Within r2SCAN, the (10-10) surface of ThAu2 in P6/mmm, no. 191 (outermost layer Au, subsurface Th) is found to have a vertical relaxation of surface gold (negative towards the centre of the slab) of -0.01 Å.
Within r2SCAN, the (100) surface of YCo2AsN in Cmcm, no. 63 (outermost layer YCo2AsN, subsurface YCo2AsN) is found to have a vertical relaxation of surface cobalt (negative towards the centre of the slab) of -0.06 Å, a vertical relaxation of surface arsenic (negative towards the centre of the slab) of 0.29 Å, a vertical relaxation of surface yttrium (negative towards the centre of the slab) of -0.34 Å and a vertical relaxation of surface nitrogen (negative towards the centre of the slab) of -0.12 Å.
Within r2SCAN, the (110) surface of Sc2Pd2In in P4/mbm, no. 127 (outermost layer a half layer of In, subsurface Sc) is found to have a vertical relaxation of surface indium (negative towards the centre of the slab) of -0.12 Å.
Within r²SCAN+rVV10, the (101) surface of Sc4GeTe4 in C2/m, no. 12 (outermost layer ScTe2 (out of Sc4GeTe4), subsurface Sc3GeTe2 (out of Sc4GeTe4) and Sc4GeTe4) is found to have a vertical relaxation of surface scandium (negative towards the centre of the slab) of -0.18 Å.
The (102) surface of Mg3ZnO4 in Pmmm (ending in Mg3ZnO4 over Mg3ZnO4) was studied in r2SCAN, where its vertical relaxation of surface oxygen (negative towards the centre of the slab) equals 0.02 Å, its vertical relaxation of surface magnesium (negative towards the centre of the slab) equals -0.02 Å and its vertical relaxation of surface zinc (negative towards the centre of the slab) equals -0.03 Å.
Within r2SCAN, the (100) surface of CuAuF4 in P-1, no. 2 (outermost layer a half layer of Cu, subsurface F) is found to have a vertical relaxation of surface copper (negative towards the centre of the slab) of -1.32 Å.
The (001) surface of CuAs2 in P21/c, no. 14 (outermost layer CuAs, subsurface As) was studied in r2SCAN, where its vertical relaxation of surface arsenic (negative towards the centre of the slab) equals 0.12 Å and its vertical relaxation of surface copper (negative towards the centre of the slab) equals -0.84 Å.
The (10-10) surface of YAuIn in P-62m (ending in half a plane of YAuIn over In) was studied in r2SCAN, where its vertical relaxation of surface yttrium (negative towards the centre of the slab) equals -0.29 Å, its vertical relaxation of surface gold (negative towards the centre of the slab) equals -0.23 Å and its vertical relaxation of surface indium (negative towards the centre of the slab) equals 0.36 Å.
The (100) surface of Ba5Ag2 in C2/c (ending in half a plane of Ba over Ba and Ag) was studied in r2SCAN, where its vertical relaxation of surface barium (negative towards the centre of the slab) equals -0.19 Å.
The (11-20) surface of Y2AgAuS4 in P-6m2, no. 187 (outermost layer Y2AgAuS4, subsurface Y2AgAuS4) was studied in r²SCAN+rVV10, where its vertical relaxation of surface silver (negative towards the centre of the slab) equals -0.41 Å, its vertical relaxation of surface yttrium (negative towards the centre of the slab) equals -0.29 Å, its vertical relaxation of surface sulfur (negative towards the centre of the slab) equals 0.00 Å and its vertical relaxation of surface gold (negative towards the centre of the slab) equals -0.30 Å.
Within r2SCAN, the (001) surface of layered perovskite distrontium iridium tetroxide (outermost layer O, subsurface Sr) is found to have a vertical relaxation of surface oxygen (negative towards the centre of the slab) of -0.01 Å.
The (010) surface of Rb3AuPb4 in Pmmn (ending in half a plane of Rb over Pb) was studied in r2SCAN (remark: The ionisation energy lies outside the usual range, so it may be wrong), where its vertical relaxation of surface rubidium (negative towards the centre of the slab) equals -0.23 Å.
The (010) surface of Rb3PO4 in Pnma (ending in Rb over O) was studied in r2SCAN, where its vertical relaxation of surface rubidium (negative towards the centre of the slab) equals -0.20 Å.
Within r2SCAN, the (221) surface of Zr8C3N2 in C2/m (ending in Zr8C3N2 over Zr8C3N2) is found to have a vertical relaxation of surface nitrogen (negative towards the centre of the slab) of 0.03 Å and a vertical relaxation of surface carbon (negative towards the centre of the slab) of 0.05 Å.
Within r2SCAN, the (101) surface of Ga2VO4 in Imma (ending in half a plane of V over Ga) is found to have a vertical relaxation of surface vanadium (negative towards the centre of the slab) of -0.08 Å.
Within r²SCAN+rVV10, the (131) surface of La6P5F in C2/m, no. 12 (outermost layer La6P5F, subsurface La6P5F) is found to have a vertical relaxation of surface phosphorus (negative towards the centre of the slab) of 0.03 Å and a vertical relaxation of surface fluorine (negative towards the centre of the slab) of -0.33 Å.